First-principles data

At the r2SCAN level, hexagonal LaMg4Cu(10-10) in P-62m (LaMg2Cu-terminated, with Mg beneath) shows a work function of 3.29 eV.
According to r2SCAN, orthorhombic TaCoP(001) in Pnma (Co-terminated, with P beneath) has a work function of 4.25 eV.
At the r2SCAN level, hexagonal LaMgPt(10-10) in P-62m (La-terminated, with Pt beneath) shows a work function of 2.66 eV.
At the r2SCAN level, filled skutterudite Co4SnSb12(211) (terminated by half a plane of Sb, with Co2SnSb2 beneath) shows a work function of 4.35 eV.
According to r2SCAN, tetragonal LaOs4B4(001) in P4_2/n (Os2B2-terminated, with La beneath) has a work function of 4.09 eV.
According to r2SCAN, orthorhombic LaNi4Sn(110) in Cmmm (LaNi-terminated, with Ni beneath) has a work function of 3.08 eV.
At the r2SCAN level, the (100) surface of Mg3Cr2Al18 in Fd-3m (ending in 2 Al over MgAl4) shows a work function of 4.32 eV.
At the r2SCAN level, tetragonal CaCoNiSi2(103) in I-4m2 (Ni-terminated, with Si beneath) shows a work function of 3.85 eV.
At the r2SCAN level, trigonal Sr9In3O2(10-10) in P-3m1 (terminated by half a plane of Sr, with Sr beneath) shows a work function of 2.63 eV.
At the r2SCAN level, cubic NpPd3(110) (NpPd-terminated, with 2 Pd beneath) shows a work function of 2.89 eV.
At the r2SCAN level, cubic W3Al(110) in Pm-3n (W-terminated, with W and W beneath) shows a work function of 3.94 eV.
At the r2SCAN level, orthorhombic CaAu4Si2(110) in Cmmm (Au-terminated, with Au and Si beneath) shows a work function of 4.87 eV.
At the r2SCAN level, trigonal MgAl2Si2(10-10) in P-3m1 (Mg-terminated, with AlSi beneath) shows a work function of 3.63 eV.
According to r2SCAN, hexagonal NbP(10-10) in P-6m2 (Nb-terminated, with P beneath) has a work function of 4.13 eV.
At the r2SCAN level, a (100) slab of tetrataenite (FeNi) (Fe-terminated, with Ni beneath) shows a work function of 3.87 eV.
According to r2SCAN, cubic Sr2NiO4(210) in Fd-3m (Ni-terminated, with O beneath) has a work function of 4.04 eV.